Computed values

At the r2SCAN on HSE06 geometries level, a fluorine-on-oxygen substitution complexed with a germanium-on-silicon substitution in alpha-quartz SiO₂ (charge 0, spin 1/2, about C1 symmetry, nucleus: Ge with 3 O at 1.75 to 1.77 Å, part of the defect and with the most spin) (remark: the isotropic part lacks core polarization) shows a ⁷³Ge Fermi contact hyperfine interaction of -706 MHz and a ⁷³Ge dipolar hyperfine constant T (A∥ = a_iso + 2T) of -21.2 MHz.
According to rev-vdW-DF2//r2SCAN+rVV10, the reaction Cl(g) → Cl(surface) on silicon (111) surface, fully chlorine-terminated with one Cl per top Si atom, after adsorbing 1.7 Cl per nm² (1.15 nm² cell) (remark: r2SCAN+rVV10 missed its lab check on metals; a rebuilt layer, which a real surface needn't reach) has a mean energy change of the reaction on going from zero to this coverage of -1.83 eV.
According to r2SCAN+rVV10, Cu/h-BN (one Cu atom, pristine unsupported monolayer) (at the transition state for passing through) has an E_def of the sheet of 9.88 eV.
At the r2SCAN+rVV10 level, a free-standing (112) film of 8 cation layers cut from tetragonal (P42/nmc) Hf0.5Zr0.5O2 (indexed on a 3.6 × 3.6 × 5.2 Å cell, Hf and Zr in alternate planes, with 1 × (O replaced by 2 Cl) on each face per 37 Å² cell) (remark: not checked against measurements; the film left that phase as it relaxed, and what it became depends on the search) shows an average bond length d_avg in cation layer 1 from the surface (mean of both sides of the slab) of 2.164 Å, an average bond length d_avg in cation layer 2 from the surface (mean of both sides of the slab) of 2.125 Å, an average bond length d_avg in cation layer 3 from the surface (mean of both sides of the slab) of 2.136 Å and an average bond length d_avg in cation layer 4 from the surface (mean of both sides of the slab) of 2.134 Å.
According to DD-PBE0 on r2SCAN geometries, interstitial Zn in low-density vitreous SiO₂ (charge 0, mean over cells' lowest sites) (remark: not checked against measurements; the glass is a bond-switching model) has a formation energy with μ_Zn set to the energy of an isolated Zn atom of 0.02 eV.
At the harmonic transition-state theory on rev-vdW-DF2 level, Ir(cyclo-C(CHCH₃)CHCHCHCH)* → Ir* + cyclo-C(CHCH₃)CHCHCHCH* on Ir(111) (remark: this method missed its lab check on barriers) shows a log10 of the forward rate coefficient in s⁻¹ at 200 °C of 0.7, a log10 of the forward rate coefficient in s⁻¹ at 300 °C of 2.7, a log10 of the forward rate coefficient in s⁻¹ at 400 °C of 4.2 and a lg(k_rev/s⁻¹) at 300 °C, site-normalised, unit coverages of 3.1.
At the r2SCAN+rVV10 level, polar orthorhombic (Pca21) HfO₂ with Lu on 6.25% of the cation sites and Nb on 6.25% of the cation sites (stress-free, one quasi-random Hf28Lu2Nb2O64 cell, single domain, axis 1 the long one and 3 along the polarization as counted from fluorite) (remark: not checked against measurements) shows a second-order elastic constant C11 of 396 GPa, a second-order elastic constant C22 of 409 GPa, a second-order elastic constant C33 of 397 GPa, a second-order elastic constant C23 of 132 GPa, a second-order elastic constant C13 of 116 GPa and a second-order elastic constant C12 of 152 GPa.
At the r2SCAN+rVV10 level, Ti:Hf₀.₅Zr₀.₅O₂ in the antipolar Pbca phase, 6.25 cation% Ti (clamped to the polar phase's (001) plane at +1% biaxial strain, in its own lowest orientation, one quasi-random Hf15Zr15Ti2O64 cell) shows an average effective coordination number of Ti of 6.3, a mean bond distance of Ti to its bonded neighbours of 2.047 Å, an average effective coordination number of Hf of 6.8, a mean bond distance of Hf to its bonded neighbours of 2.140 Å, an average effective coordination number of Zr of 6.8 and a mean bond distance of Zr to its bonded neighbours of 2.152 Å.
According to HSE06 ΔSCF on r2SCAN geometries, an O atom (of a hydroxyl; neighbours Ga at 1.83 Å (which has 4 O), Zn at 2.03 Å (4 O); H at 0.997 Å; 1.0 Å from the defect) at interstitial H (charge -1; as a hydroxyl; nearest metals Zn at 2.3 Å, Ga at 2.3 Å, Ga at 2.5 Å, Ga at 3.2 Å and Zn at 3.3 Å) in amorphous Ga-Zn oxide (Ga:Zn = 1:1) (remark: a learned potential made the glass; it may ionize in a larger cell; metals trap two of the electrons, and in HSE06 such forms are almost never as stable as charge +1; includes a lasting rearrangement of the glass; without the cell's charged background, about 0.2 eV higher per unit of positive charge) has an O 1s core-level binding energy shift relative to the O average in the defect-free film of 0.62 eV.
At the harmonic transition-state theory on optB88-vdW//rev-vdW-DF2 level, the surface reaction CH₃C* → CH₂C* + H* on the Si-terminated PtSi(011) surface (axes b < a < c) (remark: the same calculation in rev-vdW-DF2 missed its lab check on barriers; the surface itself rearranges) shows a log10 of the forward rate coefficient in s⁻¹ at 200 °C of 3.6, a log10 of the forward rate coefficient in s⁻¹ at 300 °C of 5.2, a log10 of the forward rate coefficient in s⁻¹ at 400 °C of 6.3 and a lg(k_rev/s⁻¹) at 300 °C, site-normalised, unit coverages of 3.6.
At the B2GP-PLYP-D3(BJ)//ωB97X-D3(BJ) level, the gas-phase dissociative ionization e⁻ + GeFI → GeI + F⁺ + 2 e⁻ (remark: not checked against measurements) shows a thermochemical threshold at 0 K of 22.61 eV.
According to r2SCAN+rVV10, antipolar o-ZrO₂ (Pbca) with 3.12% Ca cation substitution compensated by 1.56% vacancies on the O sublattice (clamped to the polar phase's (111) plane at +1% biaxial strain, in its own lowest orientation, one quasi-random Zr31CaO63 cell) (remark: not checked against measurements) has a relative energy with respect to the ferroelectric Pca2_1 film of -6.0 meV per formula unit.
According to LAK with a full core hole on r2SCAN geometries, the O atom (of those within 4 Å) whose 1s level changes most at an O vacancy (charge +2) in amorphous oxide of In and Zn in the atomic ratio 1:3 (remark: such values missed their lab check; a learned potential made the glass; some sites include a lasting rearrangement of the glass) has an O K-edge onset shift relative to the same atom without the defect, averaged over the 4 sites bonded to 2 In and 2 Zn of -0.20 eV, an O K-edge onset shift relative to the same atom without the defect, averaged over the 6 sites bonded to 1 In and 3 Zn of 0.05 eV, a shift of the onset of the O K-edge absorption (relative to the same atom without the defect, mean over the 3 sites where it's bonded to 4 Zn) of -0.51 eV, a ⟨ΔE_centroid⟩ (O K-edge XAS, same atom with defect minus without, mean over 16 sites) of -0.06 eV, a shift in the centre of gravity of the O K-edge absorption with respect to the same atom in the absence of the defect, minimum across 16 sites of -0.38 eV and a highest value over 16 sites of the oxygen K-edge X-ray absorption centroid shift, referenced to the same atom without the defect of 0.30 eV.
At the r2SCAN+rVV10 level, Hf(OEt)4 adsorbed on bare Co(0001) (coverage 0.68 per nm², intact) (remark: this method missed its lab check; counts from the monomer, though the vapour can be largely dimers) shows an adsorbate binding energy Eb (more negative = stronger binding) of -2.54 eV.
According to r2SCAN, a chlorine-on-oxygen substitution complexed with an interstitial hydrogen atom in baddeleyite (ZrO₂) (charge 0, at a 3-fold site of O, C1 symmetry, local vibrational mode: the 3rd highest of 3) has an ω_harm of 911 cm-1, a harmonic frequency calculated in the 72-atom host supercell with one k-point of 903 cm-1 and a harmonic vibrational frequency with ¹⁸O substituted for ¹⁶O at an O site 2.32 Å from the defect H atom of 909 cm-1.
At the r2SCAN level, a copper-on-zinc substitution in ZnO shows a Cu–O nearest-neighbour bond length for charge +1 of 1.92 Å, a Cu off-site displacement, q = +1 of 0.04 Å, a Cu–O nearest-neighbour bond length for charge 0 of 1.93 Å, a Cu off-site displacement, q = 0 of 0.03 Å, a Cu–O nearest-neighbour bond length for charge -1 of 1.99 Å and a Cu off-site displacement, q = -1 of 0.18 Å.